formula; space group; system; method; remark; result
Ti2VSi3; Amm2; biaxial ε_∥ = +1.6%, (100) plane; r²SCAN; -; "a-axis lattice constant 3.503 Å; b lattice parameter 3.804 Å; lattice parameter c 12.66 Å; calculated density 4.545 g/cc; mean distance to the closest neighbouring atom 2.594 Å; shortest Ti–X distance (X in the first shell) 2.586 Å"
ZnHgIn2F10; P-1; -; r2SCAN+rVV10; doubtful: it includes the strain energy of another functional's geometry; E_form -2.45 eV per atom
In6AsPS4; C2/m; -; PET-MAD-S 1.6 (machine-learned potential); -; E_form -0.46 eV per atom
PrNiSi; P4/nmm; -; SevenNet-0 (machine-learned potential); -; minimum optical phonon frequency ω_min at the Γ point (imaginary modes negative) 43.69 cm^-1